DFT results

[PET-MAD-S 1.6 (machine-learned potential)] InSc2N3(001) surface (No. 71), 9.6 Å thick: surface energy σ = 2.8 J/m2
[PBE0@PBE] HfSiO4 (F-43m), (110) surface, 5.8 Å film: theoretical smallest direct gap = 3.443 eV